Computed values

formula	space group	functional	result
stishovite (silicon(IV) oxide)	-	DFT-LDA	total energy with respect to the C2221 structure -26.36 meV per atom
cubic Fe₄N (tetrairon mononitride)	#221	PW91	theoretical Eg 0.00 eV